Calculations on ordered Ta0.5Nb0.5C (space group #187) (+1.6% biaxial strain in the (0001) plane, other dimensions held) with PET-OMat-S (machine-learned potential) yield an energy relative to the unstrained cell of 10.89 meV/atom and a mean in-plane stress, positive in tension of 7.854 GPa.
Calculations on GeSi3 (space group P3m1) (-2.4% biaxial strain in the (0001) plane) with GFN1-xTB (tight binding) yield an energy relative to the unstrained cell of 15.15 meV/atom and a mean in-plane stress, positive in tension of -4.646 GPa.
With PET-OMat-S (machine-learned potential), we obtain for In2CoNiBi2 intermetallic (space group #160) (+2.25% uniaxial strain along [0001]) an energy relative to the unstrained cell of 1.299 meV/atom and a uniaxial stress, positive in tension of 0.832 GPa.
With CHGNet 0.3.0 (machine-learned potential), we obtain for a 2D sheet of ordered InSe0.5S0.5 (+2.4% uniaxial strain along a shortest lattice vector) an energy relative to the unstrained cell of 1.100 meV/atom and a uniaxial stress, positive in tension of 0.382 N/m.
Calculations on the niobium ruthenium oxide NbRu3O8 (space group #65) (+1% biaxial strain in the (100) plane) with SevenNet-l3i5 (machine-learned potential) yield an energy relative to the unstrained cell of 3.290 meV/atom and a mean in-plane stress, positive in tension of 4.532 GPa.
Calculations on the lithium zirconium nitride Li2ZrN2 (space group #164) (+3% uniaxial strain along [11-20], other dimensions held) with GGA-PBEsol yield an energy relative to the unstrained cell of 9.265 meV/atom and a uniaxial stress, positive in tension of 10.08 GPa.
Calculations on SnSi6Ge7 (space group R3m) (+2% uniaxial strain along [0001]) with PET-MAD-S 1.6 (machine-learned potential) yield an energy relative to the unstrained cell of 3.590 meV/atom and a uniaxial stress, positive in tension of 2.593 GPa.
Calculations on SnSiO4 (space group P21/c) (+2% uniaxial strain along [100], other dimensions held) with rigid-ion Morse (force field) yield an energy relative to the unstrained cell of 5.448 meV/atom and a uniaxial stress, positive in tension of 8.496 GPa.
Calculations on ZrSiS (space group #129) (+2.4% biaxial strain in the (001) plane, other dimensions held) with GGA-PBE yield an energy relative to the unstrained cell of 18.72 meV/atom and a mean in-plane stress, positive in tension of 6.975 GPa.
Calculations on TiO2(B) (-0.75% biaxial strain in the (100) plane) with GGA-PBEsol yield an energy relative to the unstrained cell of 1.389 meV/atom and a mean in-plane stress, positive in tension of -2.252 GPa.
Calculations on Bi3Te2Se (space group P3m1) (-1.5% uniaxial strain along [1-100]) with PBE+D3(BJ) yield an energy relative to the unstrained cell of 1.209 meV/atom and a uniaxial stress, positive in tension of -0.764 GPa.
Calculations on a sheet of Pb2SSe (+1% uniaxial strain in its plane, at right angles to a shortest lattice vector) with GGA-PBE yield an energy relative to the unstrained cell of 0.339 meV/atom and a uniaxial stress, positive in tension of 0.227 N/m.
With PET-OMat-S (machine-learned potential), we obtain for the tungsten titanium vanadium oxide WTiV2O8 (space group #12) (+1.5% uniaxial strain along [100]) an energy relative to the unstrained cell of 0.978 meV/atom and a uniaxial stress, positive in tension of 1.981 GPa.
With PET-OMat-S (machine-learned potential), we obtain for ordered Ti0.5Zr0.5N (space group #187) (+2% biaxial strain in the (10-10) plane) an energy relative to the unstrained cell of 13.77 meV/atom and a mean in-plane stress, positive in tension of 9.326 GPa.
Calculations on Ga2AsBi (space group #115) (-2.25% biaxial strain in the (110) plane) with AM05 yield an energy relative to the unstrained cell of 7.207 meV/atom and a mean in-plane stress, positive in tension of -1.948 GPa.
With PET-MAD-S 1.6 (machine-learned potential), we obtain for CsH2PO4 (space group P21/m) (+1.5% biaxial strain in the (001) plane, other dimensions held) an energy relative to the unstrained cell of 1.327 meV/atom and a mean in-plane stress, positive in tension of 0.929 GPa.
Calculations on the barium zirconium titanium oxide Ba2ZrTiO6 (space group #225) (+2% biaxial strain in the (001) plane) with PET-OMat-S (machine-learned potential) yield an energy relative to the unstrained cell of 10.20 meV/atom and a mean in-plane stress, positive in tension of 5.565 GPa.
Calculations on the ruthenium telluride RuTe2 (space group #205) (+1% biaxial strain in the (001) plane) with GGA-PBE yield an energy relative to the unstrained cell of 3.747 meV/atom and a mean in-plane stress, positive in tension of 2.613 GPa.
Calculations on AgIn2Sn2 intermetallic (space group #107) (-0.75% biaxial strain in the (001) plane) with SevenNet-0 (machine-learned potential) yield an energy relative to the unstrained cell of 0.156 meV/atom and a mean in-plane stress, positive in tension of -0.132 GPa.
Calculations on CdZn2S3 (space group P3m1) (+1.2% biaxial strain in the (0001) plane) with GGA-PBE yield an energy relative to the unstrained cell of 2.013 meV/atom and a mean in-plane stress, positive in tension of 1.359 GPa.
Calculations on LaPt5 (space group P6/mmm) (-1.5% biaxial strain in the (0001) plane) with GGA-PBE yield an energy relative to the unstrained cell of 9.060 meV/atom and a mean in-plane stress, positive in tension of -5.185 GPa.
Calculations on stannite Cu2ZnGeTe4 (+1% biaxial strain in the (100) plane) with PET-OMat-S (machine-learned potential) yield an energy relative to the unstrained cell of 0.977 meV/atom and a mean in-plane stress, positive in tension of 0.564 GPa.
Calculations on TiSi2O6 (space group #21) (-0.8% uniaxial strain along [010]) with rigid-ion Morse (force field) yield an energy relative to the unstrained cell of 0.278 meV/atom and a uniaxial stress, positive in tension of -0.706 GPa.
Calculations on PtNi3GeSi3 (space group #6) (-2.4% biaxial strain in the (001) plane) with MACE-MPA-0 (machine-learned potential) yield an energy relative to the unstrained cell of 11.33 meV/atom and a mean in-plane stress, positive in tension of -5.825 GPa.